Calculated properties

Compound & Case & Method & Result \\
\hline
layered hexagonal (held flat) Al0.75Sc0.25N with Mg on 4.17% of the cation sites and Hf on 4.17% of the cation sites & stress-free, one quasi-random Al32Sc12Hf2Mg2N48 cell & r2SCAN+rVV10 & effective CN of Mg 4.7; average bond distance of Mg to its bonded neighbors 2.111 angstrom; effective CN of N 4.5; average bond distance of N to its bonded neighbors 2.010 angstrom \\
Mg-doped monoclinic Hf$_{0.75}$Zr$_{0.25}$O$_2$ (P21/c) with Mg on 6.25% of cation sites and charge-compensating vacancies on 3.12% of O sites & σ = 0, single SQS configuration, Hf$_{23}$Zr$_7$Mg$_2$O$_{62}$ & r2SCAN+rVV10 & effective CN of Mg 5.7; average bond distance of Mg to its bonded neighbors 2.105 angstrom; effective CN of Hf 6.6; average bond distance of Hf to its bonded neighbors 2.120 angstrom; effective CN of Zr 6.5; average bond distance of Zr to its bonded neighbors 2.131 angstrom \\